DFT results

sodium hexafluoroantimonate (space group Fm-3m, #225) (gap: HSE06, wavelength: 589, thickness: 500) was studied in r2SCAN with independent particles and HSE06's gap, where absorption reaches 1 per μm, where its threshold energy hν for an absorption coefficient of 1 per micron equals 8.42 eV.
K3CoF6 (space group Fm-3m) (gap: own, wavelength: 589, thickness: 500) was studied in r2SCAN with independent particles and r2SCAN's gap, where absorption reaches 1 per μm, where its threshold energy hν for an absorption coefficient of 1 per micron equals 5.57 eV.
elpasolite Cs2KAlF6 (space group Fm-3m, #225) (gap: HSE06, wavelength: 193, thickness: 500) was studied in r2SCAN with independent particles and HSE06's gap, where absorption reaches 1 per μm, where its threshold energy hν for an absorption coefficient of 1 per micron equals 9.51 eV.
Ca2SbI (space group R-3m, #166) (gap: own, wavelength: 589, thickness: 500) was studied in r2SCAN+rVV10 with independent particles and r2SCAN+rVV10's gap, where absorption reaches 1 per μm (remark: by direct transitions alone, 0.45 eV above the indirect gap), where its threshold energy hν for an absorption coefficient of 1 per micron equals 1.84 eV.
Within r2SCAN+rVV10 with independent particles and r2SCAN+rVV10's gap, where absorption reaches 1 per μm, Ba2BiCl (space group R-3m, #166) (gap: own, wavelength: 2000, thickness: 500) (remark: by direct transitions alone, 0.16 eV above the indirect gap) is found to have a threshold energy hν for an absorption coefficient of 1 per micron of 1.10 eV.